Calculated properties

near-interface regular oxygen atom, a-SiO$_{2}$ on a-InGaZnO$_{4}$, 6.4 Å into the amorphous InGaZnO4 from interface 1, total charge +1, reaction: O-H → H on another O, sought towards the channel's middle by HISS + transition-state theory with a kT/h prefactor (remark: one path at one site in one model; not checked against measurements) → log10 of the reverse-reaction rate per second with zero-point vibrational energy correction, 125 °C 9.9, log10 of the reverse-reaction rate per second with zero-point vibrational energy correction, 400 °C 11.4
threefold-coordinated Si atom with one dangling bond and three O neighbours, near the interface between SiO$_{2}$ and Si(001), 3.1 Å into the amorphous SiO2 from interface 1, total charge 0, reaction: Si• + H2 → Si-H + H by LC-ωPBE + transition-state theory with a kT/h prefactor (remark: one path at one site in one model; the products have a lower arrangement; the same calculation in HSE06 missed its lab check) → log10 of the reverse-reaction rate per second with zero-point vibrational energy correction, 125 °C 9.8, log10 of the reverse-reaction rate per second with zero-point vibrational energy correction, 400 °C 11.3